compound & symmetry & system & functional & remark & result \\
\hline
rock salt GaN with Lu on 50% of the cation sites & - & stress-free, one quasi-random Ga24Lu24N48 cell & DFT (LDA) & not checked against measurements & a-axis length 4.481 angstrom \\
transformation of surface-bound Mo(NH)Br into surface-bound Mo(HBr)N on the Mo/N-terminated (001) facet of β-phase Mo2N & - & - & RPBE//rev-vdW-DF2 & a lower path, on which other bonds change too, may exist; only an estimate, as no saddle converged & reaction barrier measured from the adsorbed reactant 2.41 eV \\
InGaZnO4 & P2/m & vacancy of Zn next to a vacancy of Zn, Ga and Zn ordered in rows, charge -1, spin 1/2, about C1 symmetry, nucleus: In with 5 O at 2.09 to 2.18 Å, 3.23 Å from the atom with the most spin & DFT-HSE06 & the isotropic part lacks core polarization & ¹¹⁵In isotropic hyperfine constant -6.16 MHz; anisotropic ¹¹⁵In hyperfine interaction constant b (A∥ = a + 2b) 0.75 MHz \\
hydrogen-passivated Si0.5Ge0.5(100)-(2×1) surface with a single H on every dimer atom & - & GeH4 adsorbed, supercell area of 1.22 nm² & ωB97M-V//r2SCAN+rVV10 & not checked against measurements; one random arrangement of the alloy & molecular adsorption energy, E(surface + molecule) − E(surface) − E(molecule) -0.28 eV \\